Calculated properties

compound; case; method; result
ligand exchange between IrCl(CO)3 and SiH3N(CH3)2 to give Ir(N(CH3)2)(CO)3 and SiH3Cl in the gas phase; -; ωB97X-D3(BJ); "R_Ir–Cl (reacting bond in reactant 1) 2.33 Å; MBO of the reacting Ir–Cl bond in reactant 1 0.75; net charge on the Ir atom in reactant 1 by Hirshfeld partitioning 0.00 e; internuclear distance of the reacting Si–N bond in the second reactant 1.72 Å; BO_Mayer(Si–N) of the reacting bond in reactant 2 1.11; q_Hirshfeld(Si) in reactant 2 0.34 e"
vapor-phase conversion of IrCl(CO)3 to Ir(CH3CH(CH3)O)(CO)3 by protonolysis with CH3CH(CH3)OH (byproduct HCl); -; ωB97X-D3(BJ); "R_Ir–Cl (reacting bond in reactant 1) 2.33 Å; MBO of the reacting Ir–Cl bond in reactant 1 0.75; net charge on the Ir atom in reactant 1 by Hirshfeld partitioning 0.00 e; internuclear distance of the reacting H–O bond in the second reactant 0.96 Å; BO_Mayer(H–O) of the reacting bond in reactant 2 0.98"
the transition state of the gas-phase abstraction IrCl(CO)3 + CH3 → Ir(CO)3 + CH3Cl; doublet path; ωB97X-D3(BJ); "length of the breaking Ir–Cl bond 2.53 Å; bond order (Mayer) of the Ir–Cl bond undergoing cleavage 0.46; r(C–Cl) for the bond being formed 2.10 Å; Mayer bond order between the bond-forming C and Cl atoms 0.50"